Formula; Space group; System; Functional; Remark; Result; experimental value
Cs2Ga2BrCl5; P1; -1% biaxial strain in the (001) plane; DFT-HSE06; -; calculated energy gap 4.80 eV; -
ScRhH₆ (scandium rhodium hydride); R3̄m, No. 166; -; PBEsol+SOC; doubtful: it includes the strain energy of another functional's geometry; formation energy -0.31 eV per atom; -
ordered Ba₀.₈Ca₀.₂Te; I4/mmm, No. 139; +0.8% (110) biaxial strain; DFT-r2SCAN; -; "strain energy 1.333 meV atom⁻¹; mean in-plane stress σ_∥ (positive = tensile) 0.622 GPa"; -
ordered TiSn₀.₅Ge₀.₅O₄; Cmmm, No. 65; -; GW (G0W0@r2SCAN); -; calculated minimum vertical band gap 3.191 eV; -
Cs4Na2PAs; P-6m2; -; DFT-HSE06; doubtful: it relaxed to a cell whose proportions differ from the given one's by over 8%; calculated energy gap 0.71 eV; -
intermetallic Mn₂Pb; P6₃/mmc, No. 194; -; DFT-PBEsol; -; "density of states within about 0.4 eV of the Fermi energy 0.894 states/eV per atom; spin polarization near the Fermi level -32.27 %; G_VRH 30.56 GPa; Hill Young's modulus E_H 82.39 GPa; elastic stiffness c11 150.6 GPa; elastic stiffness c12 118.7 GPa"; -
ordered Cs₀.₅Na₀.₅S; Imm2, No. 44; -; rMS-RPBEl; doubtful; harmonic mean of the directional hole effective masses 2.737 mₑ; -
Li₆YLuAs₄ (lithium yttrium lutetium arsenide); C2/m, No. 12; +1% (100) biaxial strain; DFT-PBEsol; -; lowest optical phonon frequency at Γ (imaginary shown as negative) 83.17 cm-1; -
SrRu₂GeAs; I4mm, No. 107; -; DFT-PBEsol; -; formation energy -0.60 eV per atom; -
ordered Cs₀.₅Na₀.₅MgP; P4mm, No. 99; -; TASK; -; CBM effective mass 0.50 mₑ; -
YTiB4; P6/mmm; -; HSE12; -; calculated energy gap 0.00 eV; -
ordered Sc₀.₂₅Ga₀.₂₅Al₀.₅N; P4̄2m, No. 111; -4.5% strain along [001], no Poisson relaxation; DFT-HSE06; -; calculated minimum vertical band gap 4.774 eV; -
intermetallic Ti₂Rh; I4/mmm, No. 139; -1% [001] uniaxial strain; DFT-PBEsol; -; "density of states within about 0.2 eV of the Fermi energy 0.489 states/eV per atom; average Fermi velocity 3.993 10⁵ m/s; strain energy 0.887 meV atom⁻¹; uniaxial stress σ (positive in tension) -1.860 GPa"; -
half-Heusler TiNiSb; -; -; DFT-PBEsol; -; formation energy -0.54 eV per atom; -
In2Ga2PSb3; P3m1; -0.8% uniaxial strain along [0001]; PET-OMAD-S (machine-learned potential); -; lowest optical phonon frequency at Γ (imaginary shown as negative) 25.57 cm-1; -
Ga3Bi3Te4Se2; P-1; -; DFT-r2SCAN; without LO-TO splitting; top zone-centre optical mode 123 cm-1; -
Sr₂LaNbO₆ (strontium lanthanum niobium oxide); I4/m, No. 87; -; DFT-PBEsol; -; volume per atom 14.9 Å3/atom; -
CaPbF₆ (calcium lead fluoride); Fm3̄m, No. 225; -; DFT-HSE06; -; calculated minimum vertical band gap 5.975 eV; -
PdGeSi; I4mm, No. 107; -; OFR2; -; volume per atom 15.7 Å3/atom; -
body-centered cubic Mo; -; +0.8% (111) biaxial strain; DFT (LDA); -; "basal-plane ρλ 5.718 10⁻¹⁶ Ω m²; ρλ along the c-axis 5.758 10⁻¹⁶ Ω m²; strain energy 2.580 meV atom⁻¹; mean in-plane stress σ_∥ (positive = tensile) 3.459 GPa"; -
BaLaCuO₄ (barium lanthanum copper oxide); I4mm, No. 107; -; PBEsol+DMFT; -; "long-time d-shell moment in the paramagnet (maximum over sites) 0.175 μB; maximum instantaneous local moment of a d shell 0.936 μB; QP mass enhancement 1.372"; -
CuZn₂AlS₄ (copper zinc aluminum sulfide); I4̄, No. 82; -; PET-OMAD-S (machine-learned potential); -; lowest optical phonon frequency at Γ (imaginary shown as negative) 87.98 cm-1; -
intermetallic Lu₃Pd₆Ag₂Au; C2/m, No. 12; -; r2SCAN+SOC; -; formation energy -0.81 eV per atom; -
Cu₃UO₄ (copper uranium oxide); I4/mmm, No. 139; -; TASK; -; magnetization M 0.13 Bohr magnetons per atom; -
Mg4SnGe; P4/mmm; -; DFT-HSE06; doubtful: it includes the strain energy of another functional's geometry; excess enthalpy over a mechanical mixture of Fm3̄m Mg₂Ge and Fm3̄m Mg₂Sn 18.20 meV atom⁻¹; -
ordered Zn₀.₇₅Cd₀.₂₅O; P4̄3m, No. 215; -; PET-MAD-S 1.6 (machine-learned potential); -; "polycrystalline transverse sound velocity 2.274 km s⁻¹; Debye temperature from elastic constants 327.5 K"; -
CrCu3As2; P-4m2; -; DFT (LDA); doubtful; formation energy 0.03 eV per atom; -
Ti₃Si₅ (titanium silicide); P6̄2m, No. 189; -; MS0; -; volume per atom 14.4 Å3/atom; -
L12 Pt₃In; -; -; BEEF-vdW; -; calculated energy gap 0.00 eV; band gap = 0 eV (Cu3Au type, a metal, no gap)
orthorhombic CsPbBr₃; Pnma, No. 62; +0.8% [001] uniaxial strain; DFT-r2SCAN; -; "lowest optical phonon frequency at Γ (imaginary shown as negative) 18.84 cm-1; relative permittivity ε_r (electronic contribution, averaged over directions) 3.624; direction-averaged n(0) 1.904"; -
SrLu2O4; Fd-3m; -; DFT-HSE06; -; calculated energy gap 4.93 eV; -
NaCaLaF₆ (sodium calcium lanthanum fluoride); P3, No. 143; -; DD-RSH-CAM; -; calculated minimum vertical band gap 13.53 eV; -